Calculated properties

- HfO<sub>2</sub>(-111) (monoclinic, clean surface), intact adsorbed Cl2, coverage 0.76 per nm²: r2SCAN on r2SCAN+rVV10 geometries (remark: at best metastable, as a reacted form is lower) adsorbate-induced vacuum level shift relative to the adsorbate-free surface -0.07 eV
- β-Si3N4(0001) with 6.0 NH2 and 6.0 NH per nm², intact adsorbed Ru(EtCp)2, coverage 0.67 per nm²: r2SCAN on r2SCAN+rVV10 geometries adsorbate-induced vacuum level shift relative to the adsorbate-free surface 0.05 eV